Calculated properties

With r2SCAN+rVV10, we obtain for the Rh4Co(11-20) surface (space group R-3m) (5.3 Å film) (remark: doubtful: it includes the strain energy of another functional's geometry) a surface energy of 2.83 J/m². With HSE, we obtain for the (110) surface of Nb2VMo (space group Fm-3m) (11.2 Å film) (remark: doubtful: it includes the strain energy of another functional's geometry) a surface energy of 2.59 J/m². With r2SCAN+SOC, we obtain for the ZrTaSi(001) surface (space group I4/mmm) (14.6 Å film) a surface energy of 1.85 J/m². With HSE, we obtain for the (001) surface of Ti5Ru6As (space group Immm) (19.3 Å film) (remark: doubtful: it includes the strain energy of another functional's geometry) a surface energy of 2.99 J/m².